Calculated properties

With HSE06, we obtain for ScBS3 [R-3, No. 148] a calculated minimum direct energy gap of 2.42 eV.
Calculations on GaVO4 [Cmcm, No. 63] with r2SCAN+U yield a bulk modulus K of 112 GPa.
Calculations on H at an interstitial site in Cu2ZnSiTe4 [Pna2_1, No. 33] with r2SCAN, against HSE06's band edges yield a donor level below the CBM of 1.01 eV, an acceptor CTL w.r.t. VBM of 0.33 eV, an ionization energy of the deepest defect level, measured from the nearer band edge of 0.33 eV and a formation energy of interstitial H⁺ with the Fermi level at the valence band maximum of 1.43 eV.
With r2SCAN+rVV10, we obtain for the (1-10) surface of NaSi3BO8 [P-1] a VBM depth below vacuum (semi-local functional) of 7.57 eV and a semilocal electron affinity χ = E_vac − E_C of 1.57 eV.
Calculations on TaNbAu [P4/nmm, No. 129] with PBEsol yield a shear modulus G of 57 GPa and a Young's modulus E of 158 GPa.
With SCAN, we obtain for DyAlO3 perovskite a volume of 10 Å³/atom.
Calculations on LiGaO2 [I4_1/amd, No. 141] with r2SCAN, without spin-orbit coupling, over all directions yield a m_e* of 0.37 mₑ.
Calculations on the (011) surface of CoNi3Si4 [P2_1/m, No. 11] (NM calculation) with r2SCAN yield an E_surf of 2.1 J/m2.